DFT results

Formula & System & Theory & Remark & d(O–Hf) [Å] & Length of the O-Mo bond to the adsorbed species [Å] & H-to-acceptor distance in the hydrogen bond received from oxygen [Å] \\
\hline
hydroxylated monoclinic HfO2(-111), with 2.3 terminal OH and 2.3 bridging OH per nm² & surface O atom (bonded to Hf, and to Mo of the adsorbate; accepting an H bond from O; 0.3 Å above the adsorbate-free surface's top heavy atom; one of 2 alike) beside the adsorbed product of the step O-H* + O-MoO2Cl* → (O)2MoO2* + HCl (earlier: MoO2Cl2 binds at O-H and loses Cl as HCl), coverage 0.76 per nm² & r²SCAN+rVV10 & the product may have lower forms & 2.14 & 1.83 & 2.04 \\